Simulation summary

1. 180° polarization domain wall on (10-10) in wurtzite-structure Al0.667Ca0.167Hf0.167N, IDB* zigzag inversion boundary, a single random decoration of 216 lattice sites: PBEsol on r2SCAN+rVV10 geometries (remark: not checked against measurements) DW energy 131 mJ/m², mean barrier for sideways motion of the flat domain wall by one step 345 mJ/m²
2. 180° domain wall on the (010) plane of Pca2_1 Hf0.929Si0.071O2, tetragonal mode changing sign across the wall, no offset between polar layers, locally Pbca, one random occupation of a 168-site cell: HSE06 on r2SCAN+rVV10 geometries (remark: not checked against measurements) DW energy 35 mJ/m²